First-principles data

r2SCAN (VASP) run on ruthenium (0001) surface with adsorbed O from an O2 exposure of 3 × 10⁻⁶ Torr·s at 400 K finished: adsorption energy of the last O atoms = -3.03 eV, mean O adsorption energy = -3.01 eV
DFT (r2SCAN) run on Σ3(112) grain boundary in Mo with S at both interstitial site 2 and the roomy substitutional site (3-fold supercell) finished: segregation energy per defect = -0.953 eV, boundary energy = -0.157 J/m², excess volume = 0.763 Å, specific resistance = 1.054 fΩ m²
PET-MAD (a learned potential, unrelaxed) run on As for Si in the film (site 4, with 2 Ti, 1 Ge and 2 Si as neighbours) at a contact of amorphous Ti0.50(Si,Ge)0.50 on Si0.5Ge0.5, sample 11 finished: segregation energy from the bulk = -0.799 eV
DFT (r2SCAN) run on a Σ9(114) grain boundary in Cu with S for its tight atom finished: segregation energy per defect = -0.0714 eV, excess volume = 0.883 Å
OrbMol (a learned potential, on PBE0 structures) run on isolated F2(H3C)Si–OCH3 molecule finished: Si-O bond energy = 5.365 eV, reaction energy with an F atom = -1.515 eV
PET-MAD (a learned potential) run on Te hopping along O-Si⁴⁺-O at a Si(001)/SiO2 interface, model B (around 21: Si-O-Si 150° and 141°) at -1.5% strain with charge +1 finished: energy change in the hop = -1.03 eV, migration barrier = 0.115 eV
PET-MAD (a learned potential) run on Ru(10-14) GB with O_i at site 1 and O_i at site 3 finished: segregation energy per defect = -1.64 eV, boundary energy = -0.339 J/m², excess volume = 0.596 Å
PET-MAD (a learned potential) run on O_ads on Rh/Au(111) capped with one monolayer of Re finished: O adsorption energy at 1/4 ML = -5.23 eV, O adsorption energy from 1/4 to 1/2 ML = -4.98 eV, O adsorption energy from 1/2 to 1 ML = -4.01 eV, upright O vibration at 1/4 ML = 479 cm⁻¹